Computed values

At the r²SCAN+rVV10 level, a Cd interstitial (Cdᵢ) in orthorhombic Hg₂CdTe₂S (Cmc2₁, No. 36) (remark: with one Hg atom pushed out of its site) shows a lattice volume expansion due to a single cadmium interstitial of 20.1 Å3.
According to r²SCAN, a Cd interstitial (Cdᵢ) in cubic CuGa₅O₈ (F4̄3m, No. 216) (remark: with one Cu atom pushed out of its site) has a lattice volume expansion due to a single cadmium interstitial of 27.7 Å3.